Within scalar-relativistic r2SCAN, an isolated pair of neutral Al and Rh atoms (lowest electronic state found, relative to the separate atoms) (remark: not checked against measurements) is found to have an interaction energy (1.8 Å apart) of -1.646 eV and an interaction energy (2 Å apart) of -2.858 eV. The initial uptake of tetrakis(dimethylamido)molybdenum with no inhibitor on wurtzite CoO(0001) with 5.7 bridging OH per nm² (a model of cobalt's native oxide) versus amorphous SiO2 with 4.1 OH per nm² (precursor at 10 Pa) was studied in transition-state theory on rev-vdW-DF2//r2SCAN+rVV10 (no better than guessing on published processes) (remark: this method missed its lab check on sticking probabilities; first steps on ideal surfaces, not a film's selectivity; one patch of a glass that a learned potential made; the slab has a lower form; this approach missed its lab check on selectivity; this method nearly closes the oxide's gap; uptake on SiO2 may be too high), where its log10 of the uptake rate on oxidised Co over that on SiO2 (150 °C) equals 0.0, its log10 of the uptake rate on oxidised Co over that on SiO2 (250 °C) equals 0.0 and its log10 of the uptake rate on oxidised Co over that on SiO2 (350 °C) equals -0.3. Within rev-vdW-DF2//r2SCAN+rVV10, an inhibitor layer of (dimethylamino)trimethylsilane (bound by SiMe3(NMe2) + H* → SiC3H9* + C2H7N) on a-SiO2 with an OH site density of 4.1 sites/nm² (1.45 nm² cell) (remark: r2SCAN+rVV10 missed its lab check on layers' densities and losses; one patch of a glass that a learned potential made; the slab has a lower form) is found to have a saturation coverage (until sites run out or further molecules gain over 0.5 eV less than the first) of 2.8 molecules per nm². Within r2SCAN+rVV10, rutile-phase TiO2 containing 1 Al and 1 Ta in place of Ti atoms per 8 formula units (lowest arrangement found, (001) film at +2% biaxial strain, space group Cm, the ideal rutile cell's axes a ≤ b) (remark: this method missed its lab check; the cell is polar, so this may be a frozen ferroelectric's response; r2SCAN+rVV10 missed a lab check of how strain shifts anatase's soft mode; undoped rutile TiO2 comes out much too soft) is found to have a soft-mode frequency along a of 46 cm-1, a soft-mode frequency along b of 46 cm-1, a soft-mode frequency along c of 121 cm-1, a soft-mode share of the ionic permittivity along a of 0.15, a soft-mode share of the ionic permittivity along b of 0.15 and a soft-mode share of the ionic permittivity along c of 0.20. A Ga atom (bonded to 4 O; 3.44 Å from the defect) at an O vacancy (charge 0; the missing O was bonded to 2 Ga and 2 Zn; nearest metals Ga at 1.4 Å, Ga at 1.6 Å, Zn at 2.1 Å, Zn at 2.6 Å and Ga at 3.4 Å) in amorphous gallium-zinc oxide (2:1 Ga:Zn) was studied in DFT-r2SCAN (remark: not checked against measurements; a learned potential made the glass; with the core hole its sign may differ), where its initial-state Ga 1s binding-energy shift (relative to its element's mean in the defect-free film) equals 0.12 eV and its initial-state Ga 1s binding-energy shift (relative to the same atom without the defect) equals -0.13 eV. the reaction 2 Mo(s) + NH3(g) → Mo2N(s) + 3/2 H2(g) was studied in RPBE//rev-vdW-DF2 (remark: not checked against measurements), where its electronic reaction energy equals 0.37 eV, its reaction free energy with each gas at 1 bar (200 °C) equals -0.12 eV, its reaction free energy with each gas at 1 bar (300 °C) equals -0.16 eV and its reaction free energy with each gas at 1 bar (400 °C) equals -0.20 eV. Within harmonic transition-state theory on RPBE//rev-vdW-DF2, the reaction Ti(N(CH3)2)3Cp(NH)* → Ti(N(CH3)2)2Cp(NH)* + N(CH3)2* on N/Ti-terminated TiN(100) is found to have a log10 of the forward rate constant in s⁻¹ (200 °C) of 13.0, a log10 of the forward rate constant in s⁻¹ (300 °C) of 13.1, a log10 of the forward rate constant in s⁻¹ (400 °C) of 13.1 and a log10 of the backward rate constant in s⁻¹ (300 °C, per site at unit coverages) of -0.7. An O atom (bonded to 2 In and 2 Ga; 3.11 Å from the defect) at an O vacancy (charge +2; the missing O was bonded to 2 In and 1 Ga; nearest metals Ga at 2.2 Å, In at 2.5 Å, In at 2.6 Å, Ga at 3.1 Å and In at 3.4 Å) in amorphous oxide with a metal composition of In:Ga:Zn = 1:4:1 was studied in LAK on r2SCAN geometries (remark: such values missed their lab check; a learned potential made the glass), where its quadrupole coupling C_Q of ¹⁷O equals -2.49 MHz. zinc- and zirconium-codoped wurtzite AlN, with 16.7% and 16.7% of cation sites occupied, respectively (stress-free, one quasi-random Al32Zn8Zr8N48 cell) was studied in DFT-HSE06 (remark: the same calculation in r2SCAN+rVV10 missed its lab check), where its optical permittivity perpendicular to c equals 4.97 and its optical permittivity along c equals 5.14. Within RPBE//rev-vdW-DF2, the reaction cyclo[C(CHCH3)CHCHCHCH]* → cyclo[C(CH)CHCHCHCH]* + CH3* on Ni-terminated δ-Ni2Si(100) (axes b < a < c) (remark: not checked against measurements) is found to have a reaction energy (each species adsorbed separately) of 0.77 eV. Within ωB97X-D3(BJ), the gas-phase reaction Al(CH3CH(CH3)O)(CH3)2 + cyclo[OSiH2OSiH2OSiH2] → Al(OSiH2OSiH2OSiH2CH3)(CH3CH(CH3)O)(CH3) (second reactant: a molecular model of a siloxane ring of three Si; surface modeled: silica) is found to have a Al-C distance (reacting bond in the first reactant) of 1.95 Å, a Al-C Mayer bond order (reacting bond in the first reactant) of 1.08, a Hirshfeld charge on the Al in the first reactant of 0.61 e, a Si-O distance (reacting bond in the second reactant) of 1.64 Å, a Si-O Mayer bond order (reacting bond in the second reactant) of 1.11 and a Hirshfeld charge on the Si at the reaction site in the second reactant of 0.51 e. Within r2SCAN+rVV10//rev-vdW-DF2, the reaction MoH2(Cp)* → MoH(Cp)* + H* on Mo/N-terminated β-Mo2N(001) (remark: this method puts whole depositions too far uphill) is found to have a reaction energy (each species adsorbed separately) of 0.20 eV. Within r2SCAN+rVV10//rev-vdW-DF2, the reaction chain-C6* → CCCCC* + C* on Si-terminated tetragonal WSi2(112) (chain-C6: a chain of bare carbon atoms) (remark: the same calculation in rev-vdW-DF2 missed its lab check; the surface itself rearranges; only an estimate, as no saddle converged) is found to have an activation barrier from the adsorbed reactant of 2.01 eV. Within r2SCAN with HSE06 band edges, As on the Si site (As_Si) in HfO4Si [I41/amd, tetragonal] (remark: such peaks were too low in GaN; this method missed its lab check on levels) is found to have an emission peak if radiative (hole capture at charge -1) of 2.66 eV. o-Hf0.5Zr0.5O2 (Pca2₁, polar) with 1.56% of O sites vacant and uncompensated (stress-free, one quasi-random Hf16Zr16O63 cell, uniform polarization reversal with the polar and spacer layers swapping roles) was studied in HSE06 on r2SCAN+rVV10 geometries, where its calculated band gap (at the transition state) equals 2.3 eV. The reaction O-H* + MoOCl4 → O-MoOCl3* + HCl at a full inhibitor layer of ethanol (bound by EtOH + OH* → C2H5O* + H2O; 5.4 per nm²), less one molecule per cell, on a-Al2O3 with an OH site density of 7.2 sites/nm² (1.11 nm² cell) was studied in r2SCAN+rVV10 (remark: not checked against measurements; from a constrained structure, not a true saddle; one patch of a glass that a learned potential made; the slab has a lower form), where its transition-state energy (relative to the separated reactants) equals 1.05 eV, its activation barrier (from the adsorbed state) equals 1.92 eV and its shift of the transition-state energy by the inhibitor (inhibited less uninhibited surface, each at its best site) equals 2.32 eV. Within one-shot HSE06 on r2SCAN+rVV10 orbitals and geometries, a freestanding (111)-oriented HfO2 thin film 5 cation layers thick, cut from the ferroelectric orthorhombic Pca2_1 phase (polar axis c, at -3% biaxial strain, with 1 × (OH⁻ added on the positive face and H⁺ added on the negative face) per 42 Å² cell) (remark: not checked against measurements) is found to have a surface energy (mean of both faces, relative to the equally strained crystal and free H2O at 0 K) of 0.8 J/m², an energy relative to the bulk monoclinic (P21/c) phase without strain and free H2O at 0 K of 366.4 meV per cation and an energy of the equally strained crystal that it was cut from relative to the bulk monoclinic (P21/c) phase without strain of 164.1 meV per cation. Within rev-vdW-DF2, Al(N(CH3)2)Cp adsorbed on Al-terminated Al3Ta(110) (remark: this method missed its lab check) is found to have a formation energy (against Al(s), CH4(g), NH3(g) and H2(g)) of 5.49 eV. An O atom (bonded to 2 In and 2 Ga; 3.36 Å from the defect) at interstitial H (charge +1; as a hydroxyl; nearest metals Zn at 2.3 Å, Zn at 2.4 Å, In at 2.7 Å, In at 2.8 Å and Ga at 2.9 Å) in amorphous oxide with a metal composition of In:Ga:Zn = 4:2:3 was studied in LAK on r2SCAN geometries (remark: such values missed their lab check; a learned potential made the glass; the structure isn't a minimum in HSE06; includes a lasting rearrangement of the glass), where its quadrupole coupling C_Q of ¹⁷O equals 3.11 MHz. gaseous TiH4⁻ (doublet, anion of: titanium tetrahydride) was studied in ωB97X-D3(BJ), where its Hirshfeld charge on the Ti atom equals 0.04 e, its Hirshfeld charge on each H atom equals -0.26 e, its Hirshfeld spin population on the Ti atom equals 0.99 and its Hirshfeld spin population on each H atom equals 0.00. An In atom (bonded to 5 O; 2.98 Å from the defect) at an O vacancy holding one H (charge +1; as H on metal; the missing O was bonded to 1 Ga and 2 Zn; nearest metals Ga at 1.9 Å, Zn at 2.0 Å, Zn at 2.3 Å, In at 3.0 Å and Ga at 3.4 Å) in amorphous oxide with a metal composition of In:Ga:Zn = 5:1:3 was studied in HSE06 on r2SCAN geometries (remark: such values missed their lab check, which had only other elements; a learned potential made the glass), where its quadrupole coupling C_Q of ¹¹⁵In equals 287 MHz. [Co(H2O)6]²⁺ + C2H6O2 = [Co(C2H6O2)(H2O)4]²⁺ + 2 H2O (aqueous) (ligand, in any protonation state: ethylene glycol) was studied in LC-ωPBE-D3(BJ)/SMD//B3LYP-D4 with no outer waters (remark: the same calculation in ωB97M-V/SMD missed its lab check; the method's mean absolute error on like measurements is 8.8 log units), where its log10 of the binding constant at 25 °C equals 1.3. Within PBE0-D3(BJ)/SMD//B3LYP-D4, the aqueous cleavage of the Si-N bond of Si(OH)3-NH2 (a cluster model of silicon nitride) by NH2OH (by its O) (3 further explicit waters, etchant at 1 mol/L, associative path) (remark: this method missed its lab check; the change with temperature is unreliable; ωB97M-V's Si-N barriers are far below those from measured etch rates) is found to have a log10 of the Eyring rate per bond in s⁻¹ (80 °C, 1 mol/L of etchant) of 4.3. polar orthorhombic (Pca21) Hf0.5Zr0.5O2 with Sr on 6.25% of the cation sites and compensating vacancies on 3.12% of the O sites ((001) film at 0% biaxial strain, one quasi-random Hf15Zr15Sr2O62 cell) was studied in r2SCAN+rVV10, where its effective coordination number of O equals 3.3 and its mean bond length of O equals 2.134 Å. Within LC-ωPBE-D3(BJ)/SMD//B3LYP-D4 with no outer waters, the aqueous conversion of [Ga(C2H3O2)2(H2O)4]⁺ (octahedral, singlet, ligand bound by 2 carboxyl O) to [Ga(C2H3O2)2(H2O)3]⁺ (octahedral, singlet, ligand bound by 3 carboxyl O) (balanced by liquid water; ligand, in any protonation state: acetate) (remark: not checked against measurements) is found to have a standard Gibbs energy change at 25 °C of 2.6 kJ/mol. Within r2SCAN+rVV10, initially bare β-Si3N4(10-10), after replacing 2 N by 3 O at 2.3 places per nm² (1.32 nm² cell) (remark: a rebuilt layer, which a real surface needn't reach) is found to have a number of broken back bonds in the cell of 3. Within transition-state theory on r2SCAN+rVV10, the reaction BuSH → SBu* + H* (by S-H scission; BuSH = butanethiol) on bare ruthenium(0001) (1.01 nm² cell, gas at 10 Pa) (remark: this method missed its lab check on sticking probabilities) is found to have a log10 of the net rate per site in s⁻¹, ignoring competing reactions (150 °C) of 4.4, a log10 of the net rate per site in s⁻¹, ignoring competing reactions (250 °C) of 4.4, a log10 of the net rate per site in s⁻¹, ignoring competing reactions (350 °C) of 4.3 and a log10 of the net rate per site in s⁻¹, ignoring competing reactions (450 °C) of 4.3. Within a mean-field microkinetic model on r2SCAN+rVV10//rev-vdW-DF2 (worse than guessing on published processes), thermal ALD of RuSi on Ru/Si-terminated CsCl-type RuSi(110) from Ru(dmbd)(CO)3, then SiH3CH3 (doses: 10 Pa for 2 s then 100 Pa for 10 s, with 5 s purges, dmbd: 2,3-dimethylbutadiene) (remark: this model missed its lab check; growth from the precursor alone may be false; the model has no sink for the precursor's carbon, so any that stays limits growth; self-limited growth, off the film's composition, with solid C favoured) is found to have a net Ru growth per cycle (400 °C) of 1.1 atoms/nm² and a net Si growth per cycle (400 °C) of 1.6 atoms/nm². Within ωB97X-D3(BJ), the gas-phase oxidative addition of CH4 to Co(CO)2(NO) to form CoH(CH3)(CO)2(NO) (remark: spin-contaminated) is found to have a Hirshfeld charge on the Co in the first reactant of 0.10 e. the gas-phase reaction VHCl3 → VCl3 + H was studied in PBE0-D3(BJ) (remark: not checked against measurements), where its bond dissociation enthalpy at 298 K equals 162.3 kJ/mol and its reaction entropy at 298 K and 1 bar equals 105 J/(mol K). Within ωB97M(2)//PBE0-D3(BJ), the gas-phase reaction [InH2(OMe)]2 → 2 InH2(OMe) (remark: not checked against measurements) is found to have a dissociation enthalpy at 298 K of 209.9 kJ/mol. A Zr atom (bonded to 4 Cl, and to O of the surface) of intact adsorbed ZrCl4 on clean (100)-oriented MgO surface (coverage 0.71 per nm²) was studied in r2SCAN+rVV10 (remark: a bond of the surface opens), where its bond length Zr-Cl equals 2.45 Å, its bond length Zr-O (to the surface) equals 1.92 Å and its height above the adsorbate-free surface's top heavy atom equals 2.4 Å.